Q: What does PBE give for the V_N⁰ defect (next to 1 Ga and 3 In) in ordered In₀.₅Ga₀.₅N [P3m1] (32-atom cell)?
A: The mean outward displacement of first-shell atoms from the defect site is -0.040 Å and the largest displacement of a host atom is 0.180 Å.

Task: estimate the LDA result for IrSi2 [Fm-3m] (remark: doubtful: it includes the strain energy of another functional's geometry).
Answer: formation energy from the elements -0.56 eV atom⁻¹

Task: estimate the PBE result for ordered In₀.₅Al₀.₅P₀.₅As₀.₅ [R3m].
Answer: calculated direct band gap 1.015 eV

Task: estimate the PBE result for In₂Ni₃Sb₂ [C2/m] (remark: without LO-TO splitting).
Answer: highest phonon wavenumber at q = 0 (without LO–TO splitting) 211 cm⁻¹

Q: What does PBEsol give for rock-salt LaSe(110) [Fm-3m] (4.3 Å film)?
A: The calculated bandgap energy is 0.00 eV.
When bulk LaSe (NaCl type, Fm-3m) is measured, the band gap is 0 eV (a metal, no gap).

Q: What does BLYP give for the V_Ag⁰ defect (site 2 of 2) in AgLi [P3m1] (36-atom cell)?
A: The DOS within ~0.4 eV of EF is 0.340 states/eV per atom.

Q: What does PBE give for As₂CaCo₂(101) [I4/mmm] (11.2 Å film)?
A: The E_surf is 0.99 J/m^2.

Q: What does PBE+D3(BJ) give for the Au_Mg defect in beta-Cl₂Mg (1 in 9)?
A: The net spin magnetization integrated over the cell is 1 Bohr magnetons and the largest on-site spin moment is 0.436 Bohr magnetons.

Task: estimate the PBE result for GaO₃Y(001) [C2/m] (18.1 Å film).
Answer: ionization potential 6.64 eV

Task: estimate the PBE result for a thin film exposing the (110) face of Si₄TaTi (about 8 Å thick (on the ordered crystal's own axes), with Ge for the outermost Si).
Answer: E_vac − EF 4.28 eV

Q: What does PBE give for BIn₄P₅ [Cm]?
A: The V/N is 22.9 A^3/atom.

Q: What does PBE give for Al₂As₃In(11-20) [P3m1] (4.2 Å film)?
A: The average nearest-neighbor distance ⟨dNN⟩ is 2.460 Å, the distance between the top and bottom atomic planes of the slab is 2.877 Å and the minimum nearest-neighbour distance is 2.419 Å.

Task: estimate the PBEsol result for BCo(001) [Pnma] (3.9 Å film).
Answer: E_surf 3.49 J/m^2

Q: What does PBEsol give for ordered Mg₀.₅Zn₀.₅O(10-10) [R-3m] (3.5 Å film)?
A: The E_surf is 1.60 J/m^2.

Task: estimate the revPBE+D3(BJ) result for ordered Cd₀.₅Zn₀.₅Te [I-42d].
Answer: V/N 30.9 A^3/atom

Task: estimate the PBEsol result for a 2D slab of GeSb₂SeTe₃ (remark: doubtful).
Answer: electron affinity (EA) 4.15 eV

Task: estimate the HSE06@PBE result for the (110) surface of zinc-blende GaAs [F-43m] (18.3 Å film).
Answer: calculated bandgap energy 1.20 eV
As measured, bulk GaAs (cubic, F-43m) has a band gap of 1.35 eV.

Q: What does PET-MAD-S 1.6 (machine-learned potential) give for C54 Ge₂Ti(100) (3.8 Å film)?
A: The E_surf is 1.43 J/m^2.

Q: What does PBEsol give for the (11-20) surface of LaYO3 [P3m1] (5.7 Å film)?
A: The ionization potential is 3.89 eV.

Task: estimate the optB88-vdW result for a 2D slab of O1-CoO₂ [P-3m1] (2 layers).
Answer: DOS within ~0.2 eV of EF 0.818 states/eV per atom, electron spin polarization in an energy window around EF -67.13 % and largest on-site spin moment 0.698 Bohr magnetons

Q: What does LDA give for a 2D slab of ordered CuS₀.₅Te₀.₅ [P4mm] (3 layers)?
A: The cleaving energy is 0.72 J/m^2.

Q: What does GFN1-xTB (tight binding) give for a neutral Ti vacancy (14-fold site) in Ti [P6/mmm] (36-atom cell, from the pure elements)?
A: The defect formation enthalpy ΔHf is 0.75 eV.

Task: estimate the HSE06@PBE result for a sheet of AuHO2 [Pmn21] (5 layers).
Answer: calculated bandgap energy 2.62 eV

Q: What does PBEsol+D3 give for a 2D slab of CdPbTe₂ [R3m] (2 layers) (remark: doubtful)?
A: The electron affinity (EA) is 4.19 eV.

Q: What does MACE-MPA-0 (machine-learned potential) give for a neutral Ni vacancy in Fe3Co2Ni [P4/mmm] (24-atom cell, from the pure elements)?
A: The defect formation enthalpy ΔHf is 1.42 eV.

Task: estimate the r²SCAN result for ordered In₀.₇₅Ga₀.₂₅As₀.₅Sb₀.₅ [Cm].
Answer: minimum nearest-neighbour distance 2.464 Å

Task: estimate the PBEsol result for NSr₂(11-20) [R-3m] (3.8 Å film) (remark: doubtful).
Answer: DOS within ~0.2 eV of EF 0.373 states/eV per atom

Q: What does PBE give for Al substituting for Ge in Y2Ti2GeSi [P4mm] (1 in 4) (remark: doubtful: it includes the strain energy of another functional's geometry)?
A: The ΔE_sub is 1.55 eV.

Q: What does PBE give for Fe₂NiRu(110) [P4/mmm] (4.2 Å film)?
A: The E_vac − EF is 4.73 eV.

Q: What does HSEsol give for ordered ZnS₀.₆Se₀.₂Te₀.₂(010) [Imm2] (7.9 Å film)?
A: The calculated direct band gap is 2.413 eV.

Task: estimate the PBE+D3(BJ) result for As₅Ga₆P(010) [Cm] (6.1 Å film).
Answer: electron affinity (EA) 4.71 eV

Task: estimate the PBEsol result for the Sn_Tl defect in GeLiTl [P6₃mc] (25% Sn).
Answer: lattice constant a 4.552 Å, c 7.239 Å, mean distance between the dopant and its 10 nearest neighbours 3.055 Å and change in average atomic volume 0.465 %